formula, symmetry, system, theory, remark, result, experiment
rock-salt MoC, -, -, DFT (LDA), -, electronic density of states near the Fermi level (within about 0.2 eV) 0.641 states/eV per atom; average v_F 5.815 10⁵ m/s, -
TaMoNbWN4, "Pmm2, no. 25", "+1.5% shear, axes [100] and [010]", DFT-PBE, -, electronic density of states near the Fermi level (within about 0.2 eV) 0.404 states/eV per atom; strain energy 1.218 meV per atom; shear stress τ 2.487 GPa, -
CoCu2Al, Immm, +0.75% biaxial strain in the (001) plane, DFT-PBEsol, -, electronic density of states near the Fermi level (within about 0.2 eV) 0.683 states/eV per atom; average v_F 3.397 10⁵ m/s; strain energy 1.378 meV per atom; direction-averaged in-plane stress σ_ip (positive for tension) 2.689 GPa, -
Si2Ge, "P63/mmc, no. 194", P = 15 GPa, DFT-PBE, -, electronic density of states near the Fermi level (within about 0.2 eV) 0.405 states/eV per atom, -
CoAg, "P-6m2, no. 187", -, DFT-r2SCAN, -, electronic density of states near the Fermi level (within about 0.2 eV) 0.481 states/eV per atom; average v_F 5.658 10⁵ m/s; near-E_F spin polarization -46.89 %; largest single-site spin moment (m_max) 1.999 μB, -
Pt3PdGe2Si2, Pm, at 4 GPa, revTPSS, -, electronic density of states near the Fermi level (within about 0.2 eV) 0.252 states/eV per atom, -
MgMnPCl, "R3m, no. 160", -, DFT-r2SCAN, not the ground state, electronic density of states near the Fermi level (within about 0.2 eV) 0.293 states/eV per atom; average v_F 1.979 10⁵ m/s; near-E_F spin polarization -58.93 %; largest single-site spin moment (m_max) 4.270 μB, -
HfZrNbSe6, -, "2D sheet, under an in-plane biaxial strain of +0.75%", WC, doubtful, electronic density of states near the Fermi level (within about 0.2 eV) 0.526 states/eV per atom, -
V4CN3, "P3m1, no. 156", "ε = -2.25% along [11-20], all other strain components zero", LAK, -, electronic density of states near the Fermi level (within about 0.2 eV) 0.585 states/eV per atom, -
PtZn, "P63/mmc, no. 194", -, DFT (LDA), doubtful, electronic density of states near the Fermi level (within about 0.2 eV) 0.262 states/eV per atom, -
HgCuAs, P4/nmm, at 1.5 GPa, PBE+SOC, -, electronic density of states near the Fermi level (within about 0.2 eV) 0.319 states/eV per atom, -
CoPt2PdSi4, Pm, -, DFT (LDA), -, electronic density of states near the Fermi level (within about 0.2 eV) 0.286 states/eV per atom, -
Cu3In, "P-3m1, no. 164", P = 4 GPa, PW91, doubtful, electronic density of states near the Fermi level (within about 0.2 eV) 0.297 states/eV per atom, -
NbSeTe, -, "2D sheet, under an in-plane biaxial strain of -1%", DFT-PBEsol, -, electronic density of states near the Fermi level (within about 0.2 eV) 0.985 states/eV per atom; strain energy 2.038 meV per atom; average in-plane stress (tensile positive) -0.951 N/m, -
InGaAs2, "P4/mmm, no. 123", at the lattice parameters of InGaSb2, DFT-PBE, -, electronic density of states near the Fermi level (within about 0.2 eV) 0.424 states/eV per atom; average v_F 8.390 10⁵ m/s, -
AgAuCuSn, "P3m1, no. 156", -3% (0001) biaxial strain, DFT-PBE, -, electronic density of states near the Fermi level (within about 0.2 eV) 0.412 states/eV per atom; average v_F 9.032 10⁵ m/s, -
CsCl-type LaMg, -, -, DFT (LDA), -, electronic density of states near the Fermi level (within about 0.2 eV) 0.971 states/eV per atom; average v_F 3.981 10⁵ m/s, -
ScNbGe2Te2, "P4mm, no. 99", -, DFT-PBEsol, -, electronic density of states near the Fermi level (within about 0.2 eV) 0.364 states/eV per atom, -
NiAs-type CrTe, -, -, DFT (LDA), -, electronic density of states near the Fermi level (within about 0.2 eV) 0.651 states/eV per atom; near-E_F spin polarization 38.01 %; largest single-site spin moment (m_max) 3.277 μB, "ordered moment = 2.45 μB (NiAs type, for Cr)"
bcc Al, -, -, DFT-PBE, -, electronic density of states near the Fermi level (within about 0.2 eV) 0.408 states/eV per atom; average v_F 16.29 10⁵ m/s, -
Ta2Se5, "Cmmm, no. 65", -, DFT-r2SCAN, -, electronic density of states near the Fermi level (within about 0.2 eV) 0.567 states/eV per atom, -
Mn2CoAu, "P4/mmm, no. 123", "+1.8% shear, axes [110] and [001]", DFT-PBEsol, not the ground state, electronic density of states near the Fermi level (within about 0.2 eV) 0.506 states/eV per atom; average v_F 4.565 10⁵ m/s; near-E_F spin polarization -17.32 %; largest single-site spin moment (m_max) 3.370 μB; strain energy 1.516 meV per atom; shear stress τ 1.993 GPa, -
AlB2-type VB2, -, -, TPSS, -, electronic density of states near the Fermi level (within about 0.2 eV) 0.400 states/eV per atom; average v_F 5.011 10⁵ m/s, -
PdTeSe, "P3m1, no. 156", +1.5% (0001) biaxial strain, PBE+D2, -, electronic density of states near the Fermi level (within about 0.2 eV) 0.457 states/eV per atom, -